Task: estimate the TPSS result for HfZrVRe3 in P63mc (remark: doubtful: it includes the strain energy of another functional's geometry).
Answer: energy of mixing from Hf2VRe3 and Zr2VRe3 in the P63/mmc structure 0.204 meV/atom